DFT results

ordered Zr0.5Ti0.5VN2 in R-3m, No. 166 by DFT (r2SCAN) => N(E) within ~0.4 eV of E_F 0.635 states/eV per atom
KCd4As3 in R-3m, S substituting for As (8-fold site), 1 in 12 by DFT (r2SCAN) => ΔE_sub -0.22 eV
CuAlGe(110) surface in F-43m, No. 216, 10.1-Å-thick slab by DFT (PBEsol) => work function Φ 4.64 eV
Sr2Pd4ZnSi3 in P-4m2, No. 115, substitutional Sb on the Si site (4-fold site), site fraction 1/12 by HISS => N(E) within ~0.4 eV of E_F 0.347 states/eV per atom
Nb3Mo2CrC2N4 in Cm by DFT (PBEsol) => mean N–neighbor distance (6 nearest neighbors) 2.178 angstrom, mean C–neighbor distance (6 nearest neighbors) 2.183 angstrom
TiMn2O6 in P-31m by DFT (PBEsol) (remark: not the ground state) => lowest q = 0 optical phonon frequency ν_opt (minus sign if imaginary) 221.4 cm⁻¹
RhNi4 in I4/m, (100) surface, 8.4 Å film by hybrid DFT (HSE06) (remark: doubtful: the cells may be in different spin or electronic states, so their differences needn't come from the stated change) => N(E) within ~0.2 eV of E_F 0.267 states/eV per atom, spin polarisation in the vicinity of the Fermi level -21.25 %, largest atomic spin magnetic moment 1.139 μ_B
ordered Sc0.25In0.25Al0.5N in Pmm2, No. 25, substitutional Cd on the Al site (site 1 of 2), site fraction 1/8 by MVS (remark: doubtful) => total magnetic moment per cell 0.366 μ_B, largest atomic spin magnetic moment 0.040 μ_B
B3P2Sb in P3m1, No. 156, neutral P-site vacancy (site 4 of 4), 48-atom supercell by DFT (PBEsol) (remark: doubtful: the cell, or its vacuum, may be too small for this result) => largest atomic spin magnetic moment 0.321 μ_B
Ru6GeSi5 in Pmmm, No. 47, neutral Si-site vacancy (site 1 of 3), 24-atom supercell by BLYP => N(E) within ~0.4 eV of E_F 0.366 states/eV per atom
AgAlSe2 in P-4m2, No. 115 by DFT (r2SCAN) => G_VRH 18.11 GPa, modulus of elasticity (Hill average) 49.40 GPa, elastic stiffness c11 98.03 GPa, elastic stiffness c12 29.65 GPa, elastic stiffness c13 51.03 GPa, elastic stiffness c33 85.53 GPa
ScHfZnIn(110) surface in P4mm, No. 99, 4.5-Å-thick slab by DFT (PBEsol) => N(E) within ~0.2 eV of E_F 1.581 states/eV per atom
SrGa6 in P4/mmm, No. 123, substitutional Hg on the Ga site (3-fold site), site fraction 1/24 by DFT (PBEsol) => ΔE_sub 0.12 eV
SrPb2Te3 in P-3m1, neutral Te vacancy (next to 3 Pb and 3 Sr), 24-atom cell, from the pure elements by r²SCAN+rVV10 => formation energy 3.28 eV
RhPt2Bi4 in C2/m, No. 12 by DFT (r2SCAN) => N(E) within ~0.4 eV of E_F 0.470 states/eV per atom
Ti5WMn4 in P4/mmm by hybrid DFT (HSE06) => N(E) within ~0.2 eV of E_F 0.865 states/eV per atom
Sc2Pd2Pb in P4/mbm, No. 127 by DFT (r2SCAN) => N(E) within ~0.4 eV of E_F 0.517 states/eV per atom
Mo6PtAg in Pm-3, No. 200, substitutional Au on the Pt site, site fraction 1/4 by DFT (r2SCAN) => length of lattice vector a 5.010 angstrom, doped-site bond distance d_avg, averaged over the 12 nearest neighbours 2.813 angstrom, volume change per atom 0.346 %
Ge7Si4C in Cm, No. 8, neutral H in an interstitial position, 36-atom supercell by HSE12 => N(E) within ~0.4 eV of E_F 0.082 states/eV per atom
Ge5Si in C2, neutral Si vacancy, 48-atom cell by DD-r²SCANH => calculated widest DOS gap near the Fermi level E_F 0.340 eV, calculated gap between the highest occupied and lowest unoccupied levels 0.340 eV
Ba6MoWO12 in R-3 by DFT (PBEsol) => Debye characteristic temperature from elastic data 250.5 K
Ni2AgIn3 in Cmmm, Zn substituting for Ag, 1 in 6 by HISS => N(E) within ~0.4 eV of E_F 0.280 states/eV per atom
Ti6In2N in P4/mmm, No. 123, substitutional Ga on the In site, site fraction 1/8 by r²SCAN+SOC => N(E) within ~0.4 eV of E_F 1.040 states/eV per atom
Mg2Cd3AgCu2 in C222, No. 21 by DFT (r2SCAN) => N(E) within ~0.4 eV of E_F 0.250 states/eV per atom
GaAlNSb(010) surface in Cc, No. 9, 7.5-Å-thick slab by DFT-LDA => calculated band gap E_g 0.51 eV
W2Mo3S4Se6 in Cm, sheet, 1 layer by vdW-DF2 => electron affinity (EA) 4.26 eV
Y2SSe2 in C2/m, No. 12 by DFT (r2SCAN) => average volume per atom 27.8 A^3/atom
Mg2SiO4 in Cmc21, Cr substituting for Si, 1 in 6 by DFT (r2SCAN) => total magnetic moment per cell 2 μ_B
Co2Ge in Pnma, (100) surface, 4.9 Å film by HISS => magnetic moment per atom 1.13 μB/atom
delta-HfN, substitutional Pt on the Hf site, site fraction 1/16 by DFT (r2SCAN) => length of lattice vector a 4.555 angstrom, doped-site bond distance d_avg, averaged over the 6 nearest neighbours 2.432 angstrom, volume change per atom 1.951 %
hexagonal MgB2(10-11) surface, 12.7-Å-thick slab by optB86b-vdW (remark: doubtful: it includes the strain energy of another functional's geometry) => surface energy σ 2.07 J m-2
Sc2GeN in P63/mmc by DFT (PBEsol) => E_f -1.44 eV per atom